Simulation summary

PBEsol predicts that Sn4SiGe5 (R3m) has a wavenumber of the lowest-lying optical phonon at the Brillouin zone centre (negative if imaginary) of 28.74 cm⁻¹.
SevenNet-l3i5 (machine-learned potential) gives L10 MnAl (-2.4% equibiaxial strain in (110), other strain components zero) a wavenumber of the lowest-lying optical phonon at the Brillouin zone centre (negative if imaginary) of 288.9 cm⁻¹.
PET-OMAD-S (machine-learned potential) gives the scandium silver oxide ScAgO$_2$ (P6$_3$/mmc) a wavenumber of the lowest-lying optical phonon at the Brillouin zone centre (negative if imaginary) of 17.67 cm⁻¹, a direction-averaged lattice contribution to the thermal conductivity at room temperature of 16.72 W/mK, a κ$_L$ perpendicular to c at room temperature of 15.19 W/mK, a c-axis component of the lattice thermal conductivity tensor at room temperature of 19.77 W/mK and an isotropic average of the lattice thermal conductivity tensor at room temperature in the absence of isotopic disorder of 16.77 W/mK.
r2SCAN gives the gallium aluminum arsenide GaAl$_2$As$_3$ (I$\bar{4}$m2) (-1.2% (110) biaxial strain) a wavenumber of the lowest-lying optical phonon at the Brillouin zone centre (negative if imaginary) of 87.10 cm⁻¹, a direction-averaged lattice contribution to the thermal conductivity at room temperature of 46.16 W/mK, a κ$_L$ perpendicular to c at room temperature of 50.49 W/mK and an isotropic average of the lattice thermal conductivity tensor at room temperature in the absence of isotopic disorder of 46.79 W/mK.
r2SCAN gives B$_2$Al$_4$N$_5$As (P3m1) a wavenumber of the lowest-lying optical phonon at the Brillouin zone centre (negative if imaginary) of 48.52 cm⁻¹.
HSE06 predicts that the niobium cobalt boride NbCo$_2$B$_4$ (Immm) has a wavenumber of the lowest-lying optical phonon at the Brillouin zone centre (negative if imaginary) of 202.1 cm⁻¹.
rev-vdW-DF2 predicts that HfSnSe$_2$Te$_2$ (P$\bar{3}$m1) has a wavenumber of the lowest-lying optical phonon at the Brillouin zone centre (negative if imaginary) of 19.93 cm⁻¹.
PBEsol predicts that BaSbAsO$_6$ (P312) (at a pressure of 8 GPa) has a wavenumber of the lowest-lying optical phonon at the Brillouin zone centre (negative if imaginary) of 114.8 cm⁻¹.
HISS predicts that CsSnH$_2$Br (Cm) has a wavenumber of the lowest-lying optical phonon at the Brillouin zone centre (negative if imaginary) of 35.77 cm⁻¹.
Stillinger-Weber (force field) predicts that Cd$_2$Zn$_3$S$_4$Se (Imm2) has a wavenumber of the lowest-lying optical phonon at the Brillouin zone centre (negative if imaginary) of 52.06 cm⁻¹.
MACE-MPA-0+D3(BJ) (machine-learned potential) gives the beryllium zinc sulfide BeZn$_3$S$_4$ (P$\bar{4}$3m) a wavenumber of the lowest-lying optical phonon at the Brillouin zone centre (negative if imaginary) of 88.91 cm⁻¹.
PBEsol predicts that GaAl2BN4 (I-42m) has a wavenumber of the lowest-lying optical phonon at the Brillouin zone centre (negative if imaginary) of 263.7 cm⁻¹, a mean clamped-ion dielectric constant of 5.222, a direction-averaged lattice contribution to the thermal conductivity at room temperature of 75.56 W/mK, a κ$_L$ perpendicular to c at room temperature of 79.78 W/mK, an isotropic average of the lattice thermal conductivity tensor at room temperature in the absence of isotopic disorder of 78.66 W/mK and a polarization-averaged long-wavelength refractive index of 2.285.
GAM gives the Ru-Al compound RuAl$_2$ (I4/mmm) (uniaxially strained by -2.25% along [110], zero transverse strain) a wavenumber of the lowest-lying optical phonon at the Brillouin zone centre (negative if imaginary) of 285.0 cm⁻¹.
r2SCAN gives the potassium aluminum silicide KAlSi (P6$_3$/mmc) a wavenumber of the lowest-lying optical phonon at the Brillouin zone centre (negative if imaginary) of 66.96 cm⁻¹, a direction-averaged lattice contribution to the thermal conductivity at room temperature of 9.075 W/mK, a κ$_L$ perpendicular to c at room temperature of 12.23 W/mK and an isotropic average of the lattice thermal conductivity tensor at room temperature in the absence of isotopic disorder of 9.246 W/mK.
HISS gives B6Si (R-3m) a wavenumber of the lowest-lying optical phonon at the Brillouin zone centre (negative if imaginary) of 257.8 cm⁻¹.
r2SCAN gives Ge$_6$SiC (P3m1) (-0.75% (0001) biaxial strain) a wavenumber of the lowest-lying optical phonon at the Brillouin zone centre (negative if imaginary) of 56.29 cm⁻¹.
PET-MAD-S 1.6 (machine-learned potential) gives the cadmium mercury telluride CdHgTe$_2$ (R3m) a wavenumber of the lowest-lying optical phonon at the Brillouin zone centre (negative if imaginary) of 10.67 cm⁻¹.
PBEsol gives the V-Pd-Ni compound VPdNi (P$\bar{6}$m2) a wavenumber of the lowest-lying optical phonon at the Brillouin zone centre (negative if imaginary) of -62.61 cm⁻¹.
PBEsol predicts that the V-Ag compound VAg (Pmma) has a wavenumber of the lowest-lying optical phonon at the Brillouin zone centre (negative if imaginary) of 79.97 cm⁻¹, an electron-phonon coupling strength λ of 0.408 and a mean free path of electrons at room temperature of 3.697 nm.
PET-OMat-S (machine-learned potential) predicts that beta-BaZrF$_6$ (+3% (001) biaxial strain) has a wavenumber of the lowest-lying optical phonon at the Brillouin zone centre (negative if imaginary) of -32.81 cm⁻¹.
r2SCAN predicts that the Ir-Hg compound Ir$_2$Hg$_5$ (C2/m) (in the unit cell of Ir$_2$Ag$_5$) has a wavenumber of the lowest-lying optical phonon at the Brillouin zone centre (negative if imaginary) of 60.05 cm⁻¹.
PBEsol predicts that the zirconium arsenide Zr$_2$As (I4/mmm) (ε_[001] = +1%, uniaxial) has a wavenumber of the lowest-lying optical phonon at the Brillouin zone centre (negative if imaginary) of 96.38 cm⁻¹.
PBEsol gives the gallium aluminum nitride Ga$_2$AlN$_3$ (I$\bar{4}$m2) (ε_[110] = +1.6%, uniaxial) a wavenumber of the lowest-lying optical phonon at the Brillouin zone centre (negative if imaginary) of 173.4 cm⁻¹, a direction-averaged lattice contribution to the thermal conductivity at room temperature of 110.2 W/mK, a κ$_L$ perpendicular to c at room temperature of 127.1 W/mK and an isotropic average of the lattice thermal conductivity tensor at room temperature in the absence of isotopic disorder of 119.9 W/mK.
PBEsol gives the Co-Au compound CoAu$_3$ (P4/mmm) (remark: not the ground state) a wavenumber of the lowest-lying optical phonon at the Brillouin zone centre (negative if imaginary) of 59.67 cm⁻¹.